Calculated properties

Within DFT-LDA, Ga substituting for C (site 1 of 3) in Cu2C3S3 (P-1) (1 in 12) (remark: doubtful: it includes the strain energy of another functional's geometry) is found to have a ΔE_sub of 1.10 eV.
A substitutional N impurity at the S site (N_S) (site 4 of 4) in In₃GaS₄Te₂ (Cm, #8) (1 in 12) was studied in r2SCAN meta-GGA, where its ΔE_sub equals 3.07 eV.
A substitutional Pb impurity at the Al site (Pb_Al) in aluminate sodalite Cd₄Al₆O₁₂Te (1 in 12) was studied in GGA-PBEsol, where its ΔE_sub equals 6.86 eV.
Within r2SCAN+rVV10, a substitutional La impurity at the W site (La_W) in hexagonal WC (P6̄m2, #187) (1 in 18) (remark: doubtful: it includes the strain energy of another functional's geometry) is found to have a ΔE_sub of 6.97 eV.
S substituting for O (site 4 of 4) in BaH2O7Br2 (C2/c) (1 in 14) was studied in OFR2, where its ΔE_sub equals 1.92 eV.
Within r2SCAN+SOC, a substitutional Al impurity at the Si site (Al_Si) in La₃Pd₂Si₂N₃ (I4/mmm, #139) (1 in 10) is found to have a ΔE_sub of 0.22 eV.
A substitutional Co impurity at the Fe site (Co_Fe) (site 3 of 3) in Fe₃PdNi₄ (Pmma, #51) (1 in 12) was studied in GGA-PBEsol, where its ΔE_sub equals 0.20 eV.
Within HSE06 hybrid DFT, Pd substituting for Nb in NbTe4 (C2/c) (1 in 6) (remark: doubtful: it includes the strain energy of another functional's geometry) is found to have a ΔE_sub of 2.15 eV.
Within HSE06 hybrid DFT, a substitutional vanadium impurity at the Ti site (site 3 of 3) in PbTi₃O₇ (P2₁/m, #11) (1 in 12) (remark: doubtful: it includes the strain energy of another functional's geometry) is found to have a ΔE_sub of 1.78 eV.
Within HSE06 hybrid DFT, a substitutional Cl impurity at the S site (Cl_S) (site 2 of 3) in Mg₂Pb₄S₃Se₃ (P1, #1) (1 in 6) (remark: doubtful: it includes the strain energy of another functional's geometry) is found to have a ΔE_sub of 0.20 eV.
Nb substituting for Ta in TaWCo9Cu (R3m) (1 in 4) was studied in GGA-PBEsol, where its ΔE_sub equals 0.22 eV.
A substitutional As impurity at the N site (As_N) in Hf₄TiCN₄ (I4/m, #87) (1 in 16) was studied in HSE06 hybrid DFT, where its ΔE_sub equals 4.92 eV.
A substitutional Hf impurity at the Lu site (Hf_Lu) in LuPtAl (Pnma, #62) (1 in 8) was studied in HSE06 hybrid DFT, where its ΔE_sub equals 0.63 eV.
A substitutional Zr impurity at the Ca site (Zr_Ca) in Ca₂RuZn₃ (R3̄m, #166) (1 in 8) was studied in GGA-PBEsol, where its ΔE_sub equals -0.04 eV.
A substitutional In impurity at the Pd site (In_Pd) in PdSe₂ (Pa3̄, #205) (1 in 8) was studied in PBEsol+SOC (remark: doubtful), where its ΔE_sub equals 0.49 eV.
Within GGA-PBEsol, a substitutional Co impurity at the Cu site (Co_Cu) in Cu₂ZnGaTe₄ (I4̄2m, #121) (1 in 8) is found to have a ΔE_sub of 0.62 eV.